{"compound": "Sr₅Au₂O₈", "space_group": "No. 139", "method": "r²SCAN", "mean force-constant self-term for Sr [N/m]": 114, "mean force-constant self-term for Au [N/m]": 442, "mean force-constant self-term for O [N/m]": 153}
{"compound": "SrTiSi3O9", "space_group": "P-6c2", "method": "r²SCAN", "largest component of the Pockels tensor [pm/V]": 1.47, "max. electro-optic FOM (n³r) [pm/V]": 7.68, "largest n³r divided by the dielectric constant along the field [pm/V]": 0.75}